Simulation summary

Formula, Case, Method, Shortest bond from adsorbate N to surface Ir [angstrom]
"tBuNH2 adsorbed on Ir(111), with a quarter layer of O in fcc hollows (2×2)", "coverage 0.98 per nm², intact", vdW-DF2, 2.32